Computed values

an interstitial N2 molecule in 4:2:3 amorphous In-Ga-Zn oxide (ratio In:Ga:Zn) (charge 0, as an N2 molecule, with N bonded to no metal, and N bonded to no metal) was studied in r²SCAN (remark: a learned potential made the glass), where its bond length d(N-N) equals 1.098 angstrom, its highest harmonic vibrational frequency of the defect atoms (host fixed) equals 2346 cm⁻¹ and its mean atoms-in-molecules (AIM) charge of that nitrogen equals -0.05 e.
Within dielectric-dependent range-separated hybrid r²SCAN, Si substitutional at the Sn site of freestanding single-layer 1T-SnS2 (remark: such values missed their lab check) is found to have a (+2/0) defect level above the top of the valence band of 0.88 eV, a (+2/0) defect level below the bottom of the conduction band of 2.71 eV and an absolute (+2/0) transition level (vacuum level = 0) of -7.15 eV.
the Cu-decorated Σ19 (116)/[1-10] STGB in BCC Mo (substituting for Mo, 1.63 solute atoms per nm²) was studied in PBEsol + Landauer transport (remark: the same calculation in r2SCAN missed its lab check on pure metals' clean boundaries; may not be converged), where its increase in resistance-area product over the clean boundary equals -0.042 fΩ m², its AR equals 0.778 fΩ m², its mean electron reflectivity equals 49.7 % and its Landauer conductance per unit area equals 0.6391 ×10¹⁵ S/m².
an antiparallel bilayer of PtSe2 in AbC CbA stacking (at +4% biaxial strain, sites lettered from the bottom, anions in capitals) was studied in LDA (remark: not checked against measurements), where its energy difference relative to the AbC AcB stacking configuration equals 181.53 meV per unit cell and its van der Waals gap (distance between facing atomic planes) equals 3.640 angstrom.
An ordered monolayer of the thiol C12H26S (R-SH → RS* + H*, R = dodecyl, H* on a surface anion) on bare wurtzite ZnO(10-10) (3.98 molecules per nm², 2 per cell) was studied in rev-vdW-DF2 (remark: this kind of calculation missed its lab check; such changes were mostly too negative), where its work function shift relative to the uncoated surface, from the vacuum potential step in the absence of band bending equals -0.73 eV.
Within PBE0-D3(BJ)/SMD//B3LYP-D4, the oxidative attack of aqueous HO2⁻ on the Si–Ge bond of the Si(GeH3)2(OH)–GeH3 cluster model of SiGe (3 further explicit waters, etchant at 1 mol/L, multistep oxidation) (remark: this method missed its lab check; ωB97M-V's barriers for Ge and SiGe are far above those from measured etch rates) is found to have a Gibbs free energy barrier at 25 °C (largest rise from the reactants or any preceding minimum) of 47.4 kJ/mol and a log₁₀(k_TST/s⁻¹) per bond (25 °C, [etchant] = 1 M) of 4.5.
Within HSE06, Ta9Ni2S6 (P-62m) (r2SCAN structure) is found to have a mean Fermi velocity v_F of 2.85 ×10⁵ m/s.
Within RPBE at r²SCAN's lattice, the complex formed by a substitutional silicon impurity at the hafnium site and a nitrogen interstitial defect (Si(Hf)–N(i)) in baddeleyite-type hafnium(IV) oxide (charge +2, C1 symmetry) is found to have an average distance between the defect N atom and 2 neighboring O atoms of 1.323 angstrom and an average distance between the defect Si atom and 2 neighboring O atoms of 1.671 angstrom.
Within transition-state theory on rev-vdW-DF2//r²SCAN+rVV10, the reaction [C5H7O2]* + Ru(tmm)(CO)3 → [C5H7O2]Ru(tmm)(CO)2* + CO (Ru(tmm)(CO)3 = tricarbonyl(trimethylenemethane)ruthenium) at a full inhibitor layer of acetylacetone (enol) (bound by Hacac → C5H7O2* + ½ H2; 3.4 per nm²), less one molecule per cell, on clean TiN(100) (1.78 nm² cell, gas at 10 Pa) (remark: not checked against measurements; a structure isn't fully relaxed; from a constrained structure, not a true saddle; with estimated vibrations) is found to have a lg of the reactive collision probability at the surface at 250 °C of -29.5.
Within rev-vdW-DF2, H atom transfer from adsorbed CH2C(C)CH2 to the Si-terminated (112) surface of tetragonal MoSi2, leaving CH2C(C)CH* (remark: not checked against measurements; the surface itself rearranges) is found to have a reaction energy for separately adsorbed reactants and products of -0.22 eV.
The etch step (*Si)3SiBr + Br(g) → (*Si)2SiBr2 + *Si• (Br• breaking the Si-Si back bond) on Si(111) with every top Si atom bearing a single H (1.15 nm² cell) was studied in HSE06-D3(BJ)//r²SCAN+rVV10 (remark: this method missed its lab check on barriers; a barrierless path may exist; its electronic state is in doubt; semilocal DFT tends to lower or remove radicals' barriers; the etchant has already bound at the start; the saddle may be that of another motion), where its activation barrier relative to the initial state equals 0.55 eV and its effective barrier, defined as the largest rise from any state to a later state equals 0.60 eV.
Within ωB97M-V/C-PCM//B3LYP-D4, the aqueous reaction Si(NH2)3(NHSi(OH)3) + H2O → Si(OH)(NH2)3 + Si(OH)3(NH2) (undissociated molecules at 1 mol/L in pure water, no explicit solvent) (remark: checked against only a few measurements) is found to have a free-energy change ΔG from reactants to products at 25 °C of -43.8 kJ/mol.
The reaction O-H* + Ru(dmpd)2 → O-Ru(dmpd)* + Hdmpd (Ru(dmpd)2 = bis(2,4-dimethylpentadienyl)ruthenium) on methylated a-SiO2 (SiOCH model) with 2.8 Si-CH3 and 1.4 OH per nm² (1.45 nm² cell) was studied in rev-vdW-DF2//r²SCAN+rVV10 (remark: r2SCAN+rVV10 missed its lab check on barriers; one patch of a glass that a learned potential made; the saddle may be that of another motion; the slab may have a lower form), where its activation barrier relative to the adsorbed state equals 1.28 eV and its energy of the transition state with respect to the separated reactants equals 0.50 eV.
Within HSE06 on r²SCAN geometries, an O atom (of a hydroxyl; neighbours Ga at 1.91 Å (which has 5 O), Zn at 2.38 Å (5 O), In at 2.44 Å (4 O); H at 0.988 Å; 0.99 Å from the defect) at interstitial H (charge -1; as a hydroxyl; nearest metals Ga at 2.4 Å, Ga at 2.5 Å, Zn at 2.6 Å, Zn at 2.7 Å and In at 2.8 Å) in amorphous indium gallium zinc oxide with an atomic ratio of In:Ga:Zn = 1:3:2 (remark: such values missed their lab check; a learned potential made the glass; metals trap two of the electrons, and in HSE06 such forms are almost never as stable as charge +1; the sign means little, as η is near 1) is found to have a ¹⁷O quadrupole coupling C_Q (eQV_zz/h) of 4.66 MHz and an electric field gradient asymmetry parameter of 0.98.
the gas-phase dissociative electron attachment e⁻ + Ga(acac)3 → Ga(acac)2 + acac⁻ (acac: acetylacetonato) was studied in r²SCAN-D4//ωB97X-D3(BJ) (remark: not checked against measurements), where its thermochemical onset at 0 K equals 1.32 eV.
SnCuMg (F-43m) (r2SCAN structure) was studied in r²SCAN+SOC, where its ρλ at constant λ equals 10.9 ×10⁻¹⁶ Ω m².